r²SCAN with spin-orbit coupling predicts that K$_8$Tl$_3$Ta$_2$O$_6$F$_9$ (No. 107) has a CB-edge spin splitting Δ$_c$ from r2SCAN of 0.000 meV, a linear spin-splitting coefficient at the conduction band minimum (r2SCAN) of 0.00 eV Å, a Rashba contribution to the spin texture at the conduction band edge (r2SCAN) of 0.00 % and a valley splitting energy at the top of the valence band with the r2SCAN meta-GGA of 0.000 meV.